Computed values

At the WC level, TiVSi2 in Pmmm, #47 shows a density of states within about 0.2 eV of the Fermi level of 0.674 states/eV per atom and a mean Fermi velocity of 3.934 10⁵ m/s.
According to RPBE, BaMn2SbBi in P3m1, #156 has a density of states within about 0.2 eV of the Fermi level of 0.338 states/eV per atom and a largest spin moment on one atom of 3.600 μB.